Calculated properties

Formula	Space group	Case	Functional	Remark	Result
GaAs	F-43m, No. 216	Fe_Ga at the (110) APB, after a lateral shift from the ideal structure, charge state 0	r2SCAN	an electronic state is unsure; a structure wasn't relaxed in its final electronic state	local magnetic moment on Fe in the site adjacent to the fault plane 3.10 μ_B; m_Fe away from the fault (bulk-like site) 3.65 μ_B
Al3Sc	Pm-3m	Fe on Al's site at the coherent twin boundary on (111)	r2SCAN	-	local magnetic moment on Fe in the site adjacent to the fault plane 2.44 μ_B; m_Fe away from the fault (bulk-like site) 2.51 μ_B
TiN	Fm-3m, No. 225	Fe diffusion by exchange with a vacancy, substituting for Ti, as a complex with a vacant Ti site	PBEsol on r²SCAN geometries	-	magnetic moment of Fe in the lowest-energy state 2.80 μ_B
InAs	F-43m, No. 216	Fe_In at the (110) APB, after a lateral shift from the ideal structure, charge state 0	r2SCAN	-	local magnetic moment on Fe in the site adjacent to the fault plane 3.63 μ_B; m_Fe away from the fault (bulk-like site) 3.66 μ_B
Ag	Fm-3m	Fe on Ag's site at the intrinsic stacking fault on (111)	r2SCAN	an electronic state is unsure	local magnetic moment on Fe in the site adjacent to the fault plane 3.16 μ_B; m_Fe away from the fault (bulk-like site) 3.16 μ_B
NiAl	Pm-3m	Fe on Ni's site	optB86b-vdW on r²SCAN geometries	-	Fe magnetic moment 0.53 μ_B
CdTe	F-43m, No. 216	substitutional Fe solute on the Cd site at a coherent (111) twin boundary, rotational twin, charge state +1	r2SCAN	-	local magnetic moment on Fe in the site adjacent to the fault plane 3.70 μ_B; m_Fe away from the fault (bulk-like site) 3.70 μ_B
TiSi2	Fddd, No. 70	Fe diffusing interstitially, cell setting with a < b < c	RPBE on r²SCAN geometries	-	μ(Fe) at the transition state 1.46 μ_B